First-principles data

- Nb10Si6C (space group #162), neutral vacant Nb site (site 3 of 3), 34-atom cell, from the pure elements: r2SCAN+D3(BJ) E_f 4.11 eV
- La6SiP2S3 (space group #12), neutral vacant S site (site 2 of 2), 36-atom cell, from the pure elements: GGA-PBEsol (remark: doubtful: it relaxed to a cell whose proportions differ from the given one's by over 8%) E_f 4.89 eV